r²SCAN gives C3Sc2W2 in C2/m, #12 a plasma frequency of 2.72 eV, a rms Fermi velocity of 3.68 ×10⁵ m/s, a resistivity times mean free path of 28.0 ×10⁻¹⁶ Ω m², a lowest plasma frequency of 2.39 eV, a highest plasma frequency of 3.21 eV and a resistivity times mean free path along best axis of 20.2 ×10⁻¹⁶ Ω m².
r²SCAN predicts that Os2Si2Sm in I4/mmm, #139 has a plasma frequency of 4.80 eV, a rms Fermi velocity of 5.48 ×10⁵ m/s, a resistivity times mean free path of 12.6 ×10⁻¹⁶ Ω m², a lowest plasma frequency of 4.18 eV, a highest plasma frequency of 5.86 eV and a resistivity times mean free path along best axis of 9.02 ×10⁻¹⁶ Ω m².
r²SCAN predicts that Al3HfPdRh2Zr2 in Amm2, #38 has a plasma frequency of 3.49 eV, a rms Fermi velocity of 4.17 ×10⁵ m/s, a resistivity times mean free path of 18.3 ×10⁻¹⁶ Ω m², a lowest plasma frequency of 2.06 eV, a highest plasma frequency of 5.28 eV and a resistivity times mean free path along best axis of 8.70 ×10⁻¹⁶ Ω m².
r²SCAN gives As2CsRh2 in I4/mmm, #139 a plasma frequency of 3.29 eV, a rms Fermi velocity of 5.88 ×10⁵ m/s, a resistivity times mean free path of 27.3 ×10⁻¹⁶ Ω m², a lowest plasma frequency of 1.35 eV, a highest plasma frequency of 3.91 eV and a resistivity times mean free path along best axis of 19.3 ×10⁻¹⁶ Ω m².
r²SCAN predicts that CuSi2Y in P21/m, #11 has a plasma frequency of 2.97 eV, a rms Fermi velocity of 5.98 ×10⁵ m/s, a resistivity times mean free path of 35.9 ×10⁻¹⁶ Ω m², a lowest plasma frequency of 2.26 eV, a highest plasma frequency of 3.51 eV and a resistivity times mean free path along best axis of 26.7 ×10⁻¹⁶ Ω m².
r²SCAN gives Ge8Ni7 in P2/m, #10 a plasma frequency of 4.18 eV, a rms Fermi velocity of 5.38 ×10⁵ m/s, a resistivity times mean free path of 16.0 ×10⁻¹⁶ Ω m², a lowest plasma frequency of 2.43 eV, a highest plasma frequency of 5.59 eV and a resistivity times mean free path along best axis of 9.51 ×10⁻¹⁶ Ω m².
r²SCAN gives YNbSn in P4/nmm a plasma frequency of 3.39 eV, a rms Fermi velocity of 5.15 ×10⁵ m/s, a resistivity times mean free path of 23.6 ×10⁻¹⁶ Ω m², a lowest plasma frequency of 2.16 eV, a highest plasma frequency of 3.86 eV and a resistivity times mean free path along best axis of 18.9 ×10⁻¹⁶ Ω m².
r²SCAN gives Mg2MnNi3 in P63/mmc, #194 a plasma frequency of 3.88 eV, a rms Fermi velocity of 4.25 ×10⁵ m/s, a resistivity times mean free path of 15.2 ×10⁻¹⁶ Ω m², a lowest plasma frequency of 3.71 eV, a highest plasma frequency of 3.96 eV and a resistivity times mean free path along best axis of 15.1 ×10⁻¹⁶ Ω m².
r²SCAN gives Au2GaLa2 in P4/mbm, #127 a plasma frequency of 3.83 eV, a rms Fermi velocity of 4.64 ×10⁵ m/s, a resistivity times mean free path of 16.4 ×10⁻¹⁶ Ω m², a lowest plasma frequency of 3.41 eV, a highest plasma frequency of 4.54 eV and a resistivity times mean free path along best axis of 12.3 ×10⁻¹⁶ Ω m².
r²SCAN predicts that Ag2Ir2Y5 in Cmce, #64 has a plasma frequency of 2.43 eV, a rms Fermi velocity of 2.54 ×10⁵ m/s, a resistivity times mean free path of 22.9 ×10⁻¹⁶ Ω m², a lowest plasma frequency of 2.09 eV, a highest plasma frequency of 2.86 eV and a resistivity times mean free path along best axis of 18.1 ×10⁻¹⁶ Ω m².
r²SCAN predicts that MnS2Sb in R-3m, #166 has a plasma frequency of 5.09 eV, a rms Fermi velocity of 6.76 ×10⁵ m/s, a resistivity times mean free path of 14.5 ×10⁻¹⁶ Ω m², a lowest plasma frequency of 3.83 eV, a highest plasma frequency of 5.61 eV and a resistivity times mean free path along best axis of 12.6 ×10⁻¹⁶ Ω m².
r²SCAN predicts that ordered Mg0.2Zn0.8Pd in P4/mmm, #123 has a plasma frequency of 6.73 eV, a rms Fermi velocity of 10.7 ×10⁵ m/s, a resistivity times mean free path of 12.3 ×10⁻¹⁶ Ω m², a lowest plasma frequency of 6.36 eV, a highest plasma frequency of 7.41 eV and a resistivity times mean free path along best axis of 10.5 ×10⁻¹⁶ Ω m².
r²SCAN gives B2 MgTl in Pm-3m a plasma frequency of 9.64 eV, a rms Fermi velocity of 15.6 ×10⁵ m/s and a resistivity times mean free path of 8.64 ×10⁻¹⁶ Ω m².
r²SCAN predicts that AlSc2Zn16 in R3m, #160 has a plasma frequency of 4.14 eV, a rms Fermi velocity of 6.92 ×10⁵ m/s, a resistivity times mean free path of 21.0 ×10⁻¹⁶ Ω m², a lowest plasma frequency of 3.98 eV, a highest plasma frequency of 4.44 eV and a resistivity times mean free path along best axis of 18.8 ×10⁻¹⁶ Ω m².
r²SCAN predicts that Cu4PaPd in F-43m, #216 has a plasma frequency of 3.14 eV, a rms Fermi velocity of 2.90 ×10⁵ m/s and a resistivity times mean free path of 14.8 ×10⁻¹⁶ Ω m².
r²SCAN predicts that Au3Ba2In5 in Ibam, #72 has a plasma frequency of 3.84 eV, a rms Fermi velocity of 5.54 ×10⁵ m/s, a resistivity times mean free path of 20.2 ×10⁻¹⁶ Ω m², a lowest plasma frequency of 3.32 eV, a highest plasma frequency of 4.10 eV and a resistivity times mean free path along best axis of 16.5 ×10⁻¹⁶ Ω m².
r²SCAN gives D019 Mg0.25Cd0.75 in P63/mmc, #194 a plasma frequency of 6.60 eV, a rms Fermi velocity of 11.1 ×10⁵ m/s, a resistivity times mean free path of 13.2 ×10⁻¹⁶ Ω m², a lowest plasma frequency of 6.56 eV, a highest plasma frequency of 6.68 eV and a resistivity times mean free path along best axis of 12.8 ×10⁻¹⁶ Ω m².
r²SCAN+rVV10 gives Mo3Se8V in P-6m2, #187 a plasma frequency of 0.26 eV, a rms Fermi velocity of 1.17 ×10⁵ m/s, a resistivity times mean free path of 971 ×10⁻¹⁶ Ω m², a lowest plasma frequency of 0.07 eV, a highest plasma frequency of 0.31 eV and a resistivity times mean free path along best axis of 668 ×10⁻¹⁶ Ω m².
r²SCAN gives AgAu2SrZn in I-4m2, #119 a plasma frequency of 5.46 eV, a rms Fermi velocity of 8.09 ×10⁵ m/s, a resistivity times mean free path of 14.6 ×10⁻¹⁶ Ω m², a lowest plasma frequency of 5.31 eV, a highest plasma frequency of 5.76 eV and a resistivity times mean free path along best axis of 14.0 ×10⁻¹⁶ Ω m².
r²SCAN predicts that CuGa4Ni in I4/mcm, #140 has a plasma frequency of 6.52 eV, a rms Fermi velocity of 7.68 ×10⁵ m/s, a resistivity times mean free path of 9.34 ×10⁻¹⁶ Ω m², a lowest plasma frequency of 6.51 eV, a highest plasma frequency of 6.52 eV and a resistivity times mean free path along best axis of 9.10 ×10⁻¹⁶ Ω m².
r²SCAN+rVV10 predicts that In3SbTe2 in P-3m1, #164 has a plasma frequency of 5.70 eV, a rms Fermi velocity of 11.9 ×10⁵ m/s and a resistivity times mean free path of 18.5 ×10⁻¹⁶ Ω m².
r²SCAN gives C3Ta5Ti in C2/m, #12 a plasma frequency of 4.12 eV, a rms Fermi velocity of 4.66 ×10⁵ m/s, a resistivity times mean free path of 14.3 ×10⁻¹⁶ Ω m², a lowest plasma frequency of 3.39 eV, a highest plasma frequency of 5.01 eV and a resistivity times mean free path along best axis of 9.93 ×10⁻¹⁶ Ω m².
r²SCAN gives Ir2LaTi2 in I4/mmm, #139 a plasma frequency of 3.43 eV, a rms Fermi velocity of 3.14 ×10⁵ m/s, a resistivity times mean free path of 14.1 ×10⁻¹⁶ Ω m², a lowest plasma frequency of 2.86 eV, a highest plasma frequency of 3.68 eV and a resistivity times mean free path along best axis of 12.5 ×10⁻¹⁶ Ω m².
r²SCAN gives Al3La2Ni7 in P2/m, #10 a plasma frequency of 3.57 eV, a rms Fermi velocity of 3.36 ×10⁵ m/s, a resistivity times mean free path of 13.9 ×10⁻¹⁶ Ω m², a lowest plasma frequency of 3.23 eV, a highest plasma frequency of 3.81 eV and a resistivity times mean free path along best axis of 12.5 ×10⁻¹⁶ Ω m².
r²SCAN gives MgNi6Si6 in P6/mmm, #191 a plasma frequency of 4.02 eV, a rms Fermi velocity of 4.63 ×10⁵ m/s, a resistivity times mean free path of 15.0 ×10⁻¹⁶ Ω m², a lowest plasma frequency of 3.01 eV, a highest plasma frequency of 5.53 eV and a resistivity times mean free path along best axis of 8.37 ×10⁻¹⁶ Ω m².
r²SCAN predicts that AuGaScZn in F-43m, #216 has a plasma frequency of 5.94 eV, a rms Fermi velocity of 9.36 ×10⁵ m/s and a resistivity times mean free path of 13.1 ×10⁻¹⁶ Ω m².
r²SCAN gives Cu3GaLa2Zn4 in P-4m2, #115 a plasma frequency of 3.66 eV, a rms Fermi velocity of 3.89 ×10⁵ m/s, a resistivity times mean free path of 15.7 ×10⁻¹⁶ Ω m², a lowest plasma frequency of 2.41 eV, a highest plasma frequency of 4.15 eV and a resistivity times mean free path along best axis of 12.4 ×10⁻¹⁶ Ω m².
r²SCAN predicts that SrY3Ir8 in R3m has a plasma frequency of 2.90 eV, a rms Fermi velocity of 2.87 ×10⁵ m/s, a resistivity times mean free path of 18.1 ×10⁻¹⁶ Ω m², a lowest plasma frequency of 2.73 eV, a highest plasma frequency of 2.98 eV and a resistivity times mean free path along best axis of 17.2 ×10⁻¹⁶ Ω m².
r²SCAN predicts that AlBa4Si3 in Pmm2, #25 has a plasma frequency of 1.69 eV, a rms Fermi velocity of 3.44 ×10⁵ m/s, a resistivity times mean free path of 69.4 ×10⁻¹⁶ Ω m², a lowest plasma frequency of 0.51 eV, a highest plasma frequency of 2.41 eV and a resistivity times mean free path along best axis of 39.2 ×10⁻¹⁶ Ω m².
r²SCAN predicts that Ca2GeZn2 in C2/m, #12 has a plasma frequency of 3.00 eV, a rms Fermi velocity of 4.53 ×10⁵ m/s, a resistivity times mean free path of 26.1 ×10⁻¹⁶ Ω m², a lowest plasma frequency of 2.27 eV, a highest plasma frequency of 3.64 eV and a resistivity times mean free path along best axis of 18.4 ×10⁻¹⁶ Ω m².
r²SCAN predicts that As2Co2Sc in P4/nmm, #129 has a plasma frequency of 4.01 eV, a rms Fermi velocity of 4.26 ×10⁵ m/s, a resistivity times mean free path of 13.8 ×10⁻¹⁶ Ω m², a lowest plasma frequency of 2.78 eV, a highest plasma frequency of 4.50 eV and a resistivity times mean free path along best axis of 11.1 ×10⁻¹⁶ Ω m².
r²SCAN gives Ge4Ir2La3Pt2 in Immm, #71 a plasma frequency of 2.72 eV, a rms Fermi velocity of 3.23 ×10⁵ m/s, a resistivity times mean free path of 24.6 ×10⁻¹⁶ Ω m², a lowest plasma frequency of 2.21 eV, a highest plasma frequency of 3.48 eV and a resistivity times mean free path along best axis of 15.2 ×10⁻¹⁶ Ω m².